Simulation summary

MnAlReO7 (manganese aluminum rhenium oxide) (P-3); r²SCAN+U+rVV10; mass density 5.56 g/cc; energy relative to competing phases 19 meV/atom
lanthanum oxide (La$_2$O$_3$) (No. 167); r²SCAN; mass density 6.14 g/cc; energy relative to competing phases 51 meV/atom; E$_{coh}$ 6.91 eV atom⁻¹ [expt.: La2O3 (P-3m1): cohesive energy = 7.0141 eV per atom (0 K); La2O3 (hexagonal, P-3m1): density = 6.565 g/cm³]
K$_8$Ag$_8$Mg$_8$HfSn$_7$O$_{32}$ (No. 1); r²SCAN+rVV10; mass density 5.65 g/cc; energy relative to competing phases 28 meV/atom; E$_{coh}$ 4.58 eV atom⁻¹
PrNiIn$_2$ (No. 63); r²SCAN; mass density 8.07 g/cc; energy relative to competing phases -1 meV/atom; total density of states (TDOS) at E$_F$ 0.42 per eV per atom
GeV$_2$O$_4$(OH)$_2$ (No. 62); r²SCAN; mass density 4.53 g/cc; energy relative to competing phases 12 meV/atom; E$_{coh}$ 5.17 eV atom⁻¹
ThCo3 (Cmcm); r²SCAN; mass density 10.52 g/cc; energy relative to competing phases 161 meV/atom; E$_{coh}$ 4.97 eV atom⁻¹; total density of states (TDOS) at E$_F$ 0.73 per eV per atom
Y$_9$In$_3$N$_2$ (No. 164); r²SCAN+rVV10; mass density 5.78 g/cc; energy relative to competing phases 42 meV/atom; E$_{coh}$ 4.98 eV atom⁻¹; total density of states (TDOS) at E$_F$ 0.63 per eV per atom
lanthanum oxysulfate (La$_2$O$_2$(SO$_4$)) (No. 15); r²SCAN; mass density 5.44 g/cc; energy relative to competing phases -121 meV/atom; E$_{coh}$ 6.05 eV atom⁻¹ [expt.: density = 5.56 g/cm³ (directly measured, not X-ray density)]
Li$_2$CoN (No. 164); r²SCAN; mass density 3.34 g/cc; E$_{coh}$ 3.55 eV atom⁻¹
BaAlSi (No. 194); r²SCAN; mass density 3.83 g/cc; energy relative to competing phases -35 meV/atom; E$_{coh}$ 3.91 eV atom⁻¹; total density of states (TDOS) at E$_F$ 0.45 per eV per atom
lead hexathiohypodiphosphate (Pb$_2$P$_2$S$_6$) (No. 14); r²SCAN; mass density 4.65 g/cc; energy relative to competing phases -50 meV/atom; E$_{coh}$ 3.56 eV atom⁻¹ [expt.: density = 4.814 g/cm³ (monoclinic, X-ray density)]
KSe$_2$ (No. 69); r²SCAN+rVV10; mass density 3.58 g/cc; E$_{coh}$ 2.80 eV atom⁻¹; total density of states (TDOS) at E$_F$ 0.783 per eV per atom